First-principles data

GaF3(01-12) slab at its fivefold-coordinated site, ligand transfer F* + Al(C2H5)3 → C2H5* + AlF(C2H5)2, which hands C2H5 to a top Ga atom (originally bonded to 5 F), cell area 2.01 nm² by rev-vdW-DF2//r2SCAN+rVV10 (remark: not checked against measurements) => energy of the most strongly bound state found (relative to the separated reactants) -3.19 eV, reaction energy (from the most strongly bound state found to the separated products) 2.39 eV
fluorinated m-HfO2(-111), F areal density 18.3 × 10¹⁴ cm⁻², ligand transfer F* + Zn(CH3)2 → CH3* + ZnF(CH3), which hands CH3 to a top Hf atom (originally bonded to 5 F and 3 O), cell area 1.31 nm² by ωB97M-V//r2SCAN+rVV10 (remark: not checked against measurements; the starting site has a lower form; the surface is metastable, as it has a lower form) => energy of the most strongly bound state found (relative to the separated reactants) -0.76 eV, reaction energy (from the most strongly bound state found to the separated products) 1.94 eV
fluorinated β-Ga2O3(010), with 11.6 F per nm², ligand transfer F* + SiBr(CH3)3 → Br* + SiF(CH3)3, which hands Br to a top Ga atom (originally bonded to 3 F and 2 O), 1.37 nm² cell by RPBE//r2SCAN+rVV10 (remark: not checked against measurements; the surface is metastable, as it has a lower form) => energy of the most strongly bound state found (relative to the separated reactants) -0.66 eV
ScF3(100) slab at its fivefold-coordinated site, ligand transfer F* + SiCl4 → Cl* + SiFCl3, which hands Cl to a top Sc atom (originally bonded to 5 F), cell area 1.62 nm² by RPBE//r2SCAN+rVV10 (remark: not checked against measurements) => energy of the most strongly bound state found (relative to the separated reactants) -0.27 eV, reaction energy (from the most strongly bound state found to the separated products) 0.13 eV
HfF4 (-111), ligand transfer F* + SiCl2(CH3)2 → Cl* + SiFCl(CH3)2, which hands Cl to a top Hf atom (originally bonded to 6 F), cell area 1.78 nm² by RPBE//r2SCAN+rVV10 (remark: not checked against measurements) => energy of the most strongly bound state found (relative to the separated reactants) 0.12 eV, reaction energy (from the most strongly bound state found to the separated products) -0.22 eV
YF3 (010), ligand transfer F* + BCl3 → Cl* + BFCl2, which hands Cl to a top Y atom (originally bonded to 8 F), cell area 1.66 nm² by rev-vdW-DF2//r2SCAN+rVV10 (remark: not checked against measurements) => energy of the most strongly bound state found (relative to the separated reactants) -1.19 eV, reaction energy (from the most strongly bound state found to the separated products) 0.80 eV
ZnF2(110) with one added ZnF2 unit, ligand transfer F* + SiHCl(CH3)2 → Cl* + SiHF(CH3)2, which hands Cl to the added Zn atom (originally bonded to 5 F), cell area 1.65 nm² by rev-vdW-DF2//r2SCAN+rVV10 (remark: not checked against measurements) => energy of the most strongly bound state found (relative to the separated reactants) -1.63 eV